Simulation summary

PBEsol predicts that a neutral Sc-on-Cu antisite in ScCuZnAl [F-43m] (32-atom cell) has a density of states N(E) averaged over approximately EF ± 0.4 eV of 0.418 states/eV per atom.
HISS+SOC predicts that double perovskite Ba2CdTeO6 (110) (slab thickness = 5.9 Å) has an ionization energy of 7.11 eV.
vdW-DF3-opt2 predicts that ruthenium substituting for zirconium (Ru_Zr) (site 1 of 4) in Zr5Te6 [P-3m1, #164] (substitution level 1/15) (remark: doubtful: it includes the strain energy of another functional's geometry) has an energy of substitution of 3.49 eV.
r2SCAN+rVV10 gives MgPb3S2Se2 [R-3m, #166] a calculated smallest valence-to-conduction band gap at the same k-point of 0.944 eV.
HSE06 gives sulfur substituting for selenium (S_Se) in Sn3SeTe2 [P-3m1, #164] (substitution level 1/4) (remark: doubtful: the cells may differ in a second way, such as a distortion that only some of them made, so their differences needn't come from the stated change) a calculated largest spacing between adjacent energy levels near the Fermi level of 0.366 eV and a calculated HOMO-LUMO energy gap ΔEHL of 0.366 eV.
PBEsol predicts that selenium substituting for tellurium (Se_Te) (site 1 of 3) in a sheet of Ta2Te3 (substitution level 1/18) has an E_vac − EF of 4.31 eV.
PBEsol gives molybdenum substituting for bismuth (Mo_Bi) (site 1 of 2) in La8SnBi4Te3 [R-3m, #166] (substitution level 1/8) a density of states N(E) averaged over approximately EF ± 0.4 eV of 0.506 states/eV per atom.
HSE06 predicts that Mn2Ga2Si (0001) [P-3m1, #164] (slab thickness = 14.9 Å) (remark: doubtful: it includes the strain energy of another functional's geometry) has a surface energy γ of 1.05 J/m².
r2SCAN predicts that B2 RhGa (110) [Pm-3m, #221] (slab thickness = 6.4 Å) has a surface energy γ of 1.42 J/m².
r2SCAN+SOC gives the (001) surface of TiTa5W6 [Immm] (13.6 Å film) an E_vac − EF of 4.90 eV.
r2SCAN gives tellurium substituting for sulfur (Te_S) (site 2 of 3) in Ga6Al2Se5S3 [P3m1, #156] (substitution level 1/9) (remark: doubtful: it includes the strain energy of another functional's geometry) an energy of substitution of 0.70 eV.
PET-OMat-S (machine-learned potential) predicts that Mn8V3FeAl4 [Pm-3m, #221] has an atomic volume of 12.2 A^3/atom.
r2SCAN predicts that CaMgCu (10-10) [P-62m, #189] (slab thickness = 13.0 Å) has a surface energy γ of 0.85 J/m².
r2SCAN gives LaCN2F (100) [Cmcm, #63] (slab thickness = 5.8 Å) a surface energy γ of 0.86 J/m².
r2SCAN predicts that Ca6S5 (010) [C2/m, #12] (slab thickness = 6.0 Å) has an electron affinity (EA) of 2.35 eV.
HSE12s gives RuCo2Cu2Al5 [Amm2, #38] (remark: doubtful) an atomic volume of 13.0 A^3/atom.
PBEsol predicts that the neutral vacancy (Va_Ir) (site 2 of 2) in Ir [C2/m, #12] (27-atom supercell, referenced to the pure elements) has a formation enthalpy of 1.83 eV.
HSE06 predicts that the (10-10) surface of NiSn [P6/mmm] (10.6 Å film) has a calculated energy gap of 0.00 eV.
PBEsol gives a neutral vacant aluminum site (Va_Al) in Fe3AlN4 [R3m, #160] (32-site supercell) (remark: doubtful) a total magnetization of the cell of 1.975 μB and a maximum spin magnetic moment on a single atom of 0.379 μB.
r2SCAN gives a neutral vacant titanium site (Va_Ti) in MgTi2Pd9 [P4/mmm, #123] (48-site supercell) a density of states N(E) averaged over approximately EF ± 0.4 eV of 0.716 states/eV per atom.
HSE06 predicts that the (100) surface of YFe2BSi [I4mm] (5.6 Å film) has a calculated energy gap of 0.00 eV.
LDA predicts that antimony substituting for silicon (Sb_Si) (site 1 of 3) in Co2MoSi3 [R3m, #160] (substitution level 1/12) (remark: doubtful: it includes the strain energy of another functional's geometry) has an energy of substitution of 1.90 eV.
r2SCAN+D4 predicts that the (11-20) surface of CdInPSe [R3m] (8.4 Å film) has a surface energy γ of 0.61 J/m².
r2SCAN predicts that the (110) surface of WRu2Al [P4/mmm] (8.4 Å film) has a nearest-neighbor distance averaged over all atoms of 2.566 Å, a distance between the top and bottom atomic planes of the slab of 6.737 Å and a smallest interatomic separation of 2.524 Å.